DFT results

The Hf_Te^{0} defect in Hf3Te (P1, No. 1) (32 atoms per supercell) was studied in HSE06, where its density of states within about 0.4 eV of the Fermi energy equals 0.515 states/eV per atom.
Se substituting for Te in Rb2Cu2TiTe4 (C222) (1 in 16) was studied in PBEsol, where its substitution energy equals -0.5 eV.
Within r2SCAN, Li4NbFe3O12 (P2, No. 3) (remark: not the ground state) is found to have a highest spin moment of any atom of 2.360 μB.
Within PBEsol, the Al_Sn defect (site 3 of 7) in Sn7Ge3Si4 (Cm, No. 8) (substitution level 1/21) is found to have a density of states within about 0.4 eV of the Fermi energy of 0.168 states/eV per atom.
Within PBEsol, ScOsGe (P-62m, No. 189) is found to have a density of states within about 0.4 eV of the Fermi energy of 0.292 states/eV per atom.
Within LDA (VWN), 2H-VSe2 is found to have a computed electronic band gap of 0.0 eV.
LaY2RhPd2Sn3 (010) (Amm2, No. 38) (t_film = 12.9 Å) was studied in AM05, where its work function φ equals 2.8 eV.
Within r2SCAN, the v_Ir^{0} defect (next to 2 Ir, 8 Nb and 2 Rh) in Nb4Ir3Rh (Pmmm, No. 47) (32-site supercell, all Δμ = 0 relative to the elemental phases) is found to have a defect formation enthalpy ΔHf of 3.3 eV.